First-principles data

With r²SCAN+rVV10, we obtain for an antimony-for-zirconium substitution in barium zirconate [R-3c, no. 167] (1 in 6) a total spin magnetic moment of the cell of 1 μ_B and a largest atomic spin magnetic moment of 0.227 μ_B.
Calculations on a neutral P vacancy (5-fold site) in La3Cu4P4O2 [I4/mmm] (26-atom cell, from the pure elements) with PBEsol yield a defect formation energy of 1.7 eV.
Calculations on Mg8SiGe3O16 [Pm, no. 6] with SevenNet-0 (machine-learned potential) yield a V/N of 11 A^3/atom.
Calculations on a (010) slab of Rb2H2Te [C2/c, no. 15] (8.9 Å film) with PBEsol yield an electron affinity (EA) of 1.4 eV.
Calculations on PtNi3 [R-3m, no. 166] with PBEsol+DMFT yield a maximum long-time d-shell magnetic moment in the paramagnetic phase of 0.408 μ_B, a max. d-shell μ_inst of 1.060 μ_B and a quasi-particle mass in units of the bare band mass of 2.397.
With HSE06, we obtain for a titanium-for-tin substitution in RuSn2 [I4/mcm, no. 140] (1 in 16) a density of electronic states g(E) within roughly 0.4 eV on either side of the Fermi level of 0.432 states/eV per atom.
With HSE06, we obtain for Zn substituting for As in Sc2CoAs [Amm2] (1 in 6) a density of electronic states g(E) within roughly 0.4 eV on either side of the Fermi level of 0.369 states/eV per atom.
Calculations on Te substituting for V in 1T-VS2 [P-3m1] (25% Te) with rVV10 yield a density of electronic states g(E) within roughly 0.4 eV on either side of the Fermi level of 0.432 states/eV per atom, an electron spin polarization in an energy window around EF of 67.45 %, a total spin magnetic moment of the cell of 3 μ_B and a largest atomic spin magnetic moment of 1.036 μ_B.
With r²SCAN+SOC, we obtain for a neutral silver antisite on the copper site in LaAgCuGe2 [I-4m2, no. 119] (25-atom cell) a density of electronic states g(E) within roughly 0.4 eV on either side of the Fermi level of 0.261 states/eV per atom.
Calculations on a (101) slab of Sc2Cu2Bi [P4/mbm, no. 127] (8.4 Å film) with r²SCAN+SOC yield a density of electronic states g(E) within roughly 0.2 eV on either side of the Fermi level of 0.597 states/eV per atom.
With r2SCAN, we obtain for a neutral vacancy on the selenium sublattice (next to 3 Zr) in LiZrMn2Se6 [P-3m1, no. 164] (30-atom cell) a density of electronic states g(E) within roughly 0.4 eV on either side of the Fermi level of 0.448 states/eV per atom, an electron spin polarization in an energy window around EF of 63.58 % and a largest atomic spin magnetic moment of 3.811 μ_B.
With r²SCANh, we obtain for TlSe-type InGaTe2 [I4/mcm, no. 140] a computed max. energy gap near EF of 0.408 eV and a computed E_gap (HOMO-LUMO) of 0.408 eV.
Calculations on a neutral vacancy on the aluminum sublattice (site 3 of 3) in MgLa3Al2 [P-3m1, no. 164] (48-atom cell) with r2SCAN yield a density of electronic states g(E) within roughly 0.4 eV on either side of the Fermi level of 0.753 states/eV per atom.
With PBEsol, we obtain for Sr substituting for W (site 2 of 2) in monoclinic WO3 [P21/c] (1 in 8) a total spin magnetic moment of the cell of 2 μ_B and a largest atomic spin magnetic moment of 0.902 μ_B.
With PBEsol, we obtain for HgZn4S3Te2 [Cm, no. 8] a lattice parameter along the a axis of 13.32 angstrom, a b lattice parameter of 4.067 angstrom and a cell parameter along the c axis of 9.929 angstrom.
Calculations on a (010) slab of scandium aluminate [P21/m, no. 11] (8.1 Å film) with PBEsol yield a specific surface energy of 1.6 J m-2.